Calculated properties

Task: estimate the DFT (r2SCAN) result for wurtzite AlN with Mg on 16.7% of the cation sites and Sn on 16.7% of the cation sites (stress-free, one quasi-random Al32Mg8Sn8N48 cell, uniform polarization reversal through the layered hexagonal structure) (remark: the same calculation in r2SCAN+rVV10 missed its lab check; real films switch at far lower fields).
Answer: intrinsic coercive field from the path's steepest slope (forward) 28.3 MV/cm and intrinsic coercive field from the path's steepest slope (backward) 27.2 MV/cm